Computed values

According to DFT-PBEsol, a nanosheet of SiSeS (remark: doubtful: it includes the strain energy of another functional's geometry) has an energy of mixing from SiS2 and SiSe2 as such sheets of 3.796 meV/atom.